Within r²SCAN, KLuTe2 (R-3m) is found to have a formation energy per atom of -1.6 eV/atom.
Y2PdZnO6 (R-3) was studied in GGA-PBEsol, where its computed electronic band gap equals 1.7 eV.